Calculated properties

Compound & Case & Functional & Remark & Result \\
\hline
m-HfO$_2$ & substitutional Lu impurity at the Hf site, charge 0, spin 1/2, about C1 symmetry, nucleus: O with 2 Hf at 2.11 to 2.21 Å and 1 Lu at 2.25 Å, with the most spin & DD-PBE0 on HSE06 geometries & a lower, rearranged state exists & isotropic hyperfine parameter a for ¹⁷O -40.8 MHz; ¹⁷O dipolar hyperfine coupling T (A∥ = a$_{iso}$ + 2T) -117 MHz; C$_Q$(¹⁷O) -13.9 MHz; N↑ − N↓ in the atom's Voronoi cell 0.779 electrons \\
corundum (Al$_2$O$_3$) & Y–Y defect pair (Y$_{Al}$–Y$_{Al}$), charge -1, spin 1/2, about C1 symmetry, nucleus: O with 3 Al at 1.79 to 1.97 Å and 1 Y at 2.11 Å, 3.25 Å from the atom with the most spin & DD-PBE0 on HSE06 geometries & - & isotropic hyperfine parameter a for ¹⁷O -67.5 MHz; ¹⁷O dipolar hyperfine coupling T (A∥ = a$_{iso}$ + 2T) -8.08 MHz; N↑ − N↓ in the atom's Voronoi cell 0.111 electrons \\